Q: What does r²SCAN give for FeNi<sub>2</sub>Cu (P4/mmm)?
A: The J<sub>s</sub> is 1.06 T and the spin polarization P at the Fermi energy is -50 %.

Task: estimate the r²SCAN result for LaY<sub>14</sub>Sc (P4/mmm).
Answer: J<sub>s</sub> 0.003 T and spin polarization P at the Fermi energy 15 %

Q: What does r²SCAN give for Mn4Co8Al3Ge (R-3m)?
A: The J<sub>s</sub> is 1.11 T and the spin polarization P at the Fermi energy is 60 %.

Task: estimate the r²SCAN result for BaCa<sub>3</sub>Au (Pm-3m).
Answer: J<sub>s</sub> 0.017 T and spin polarization P at the Fermi energy 10 %